Calculated properties

| Crystal | Space group | Method | Result |
|---|---|---|---|
| tetragonal Zn₃Ti₂N₄ | I4/mmm | DFT-r2SCAN | density 6.16 g cm⁻³; decomposition energy (negative if stable) 239 meV atom⁻¹; atomisation energy per atom 4.37 eV/atom; N(E_F) 0.45 per eV per atom |
| orthorhombic Au₂AgGa | Pmc2₁ | DFT-PBEsol | net spin moment 0.00 μB per atom |